Compound & Symmetry & Theory & Density of states within about 0.4 eV of the Fermi level [states/eV per atom] \\
\hline
Au$_2$SiPSb & Amm2, No. 38 & PBE & 0.388 \\